[PBEsol] gurimite (Ba3V2O8), Al_V, 1 out of 4: net spin moment of the cell = 2 μB, largest spin moment on one atom = 0.407 μB
[HISS] PbHg4Se5 (space group #44), (100) slab, 6.6 Å thin film (remark: doubtful: it includes the strain energy of another functional's geometry): surface energy = 0.2 J/m²
[r2SCAN0] stannite Ag2ZnSnS4, Gd_Ag, 1 out of 8 (remark: doubtful): net spin moment of the cell = 6.5 μB, largest spin moment on one atom = 6.845 μB
[LDA] RhNiCuGa, (110)-cut slab, thickness of about 8 Å, with substitution of the outermost Cu by Au (remark: doubtful): density of states within about 0.2 eV of the Fermi level = 0.700 states/eV per atom
[HSE06] Ca3Y (space group #129), (100) slab, 9.4 Å thin film: density of states within about 0.2 eV of the Fermi level = 1.077 states/eV per atom
[GAM] Fe5Co6Si (space group #71), V_Fe× (site 2 of 3), 24 atoms per supercell: density of states within about 0.4 eV of the Fermi level = 0.560 states/eV per atom, spin polarisation near the Fermi level = -43.13 %, net spin moment of the cell = 44.69 μB, largest spin moment on one atom = 2.958 μB
[r2SCAN+SOC] Pt5Al (space group #189), (10-10) slab, 12.4 Å thin film: calculated band gap = 0.0 eV
[PBEsol] Hf4Ru7Si6 (space group #229): density of states within about 0.4 eV of the Fermi level = 0.644 states/eV per atom
[LDA] MgScAu2, (110)-cut slab, thickness of about 9 Å, with substitution of the outermost Au by Zn: work function = 4.0 eV
[PBEsol] MgZrIrAl (space group #216), (110) slab, 6.8 Å thin film: surface energy = 1.7 J/m²
[PBEsol] rock-salt AlN, Mo_Al, 1 out of 27: substitution energy = 4.3 eV
[LDA] B2 PdAl (space group Pm-3m), Hg substituting for Al, 1 in 16: density of states within about 0.4 eV of the Fermi level = 0.328 states/eV per atom